gas-phase ligand exchange Zr(N(CH₃)₂)4 + Al(CH₃)₃ → Zr(N(CH₃)₂)3(CH₃) + Al(N(CH₃)₂)(CH₃)₂ by PBE0-D3(BJ)//ωB97X-D3(BJ) (remark: not checked against measurements) => reaction enthalpy at 298 K 8.0 kJ/mol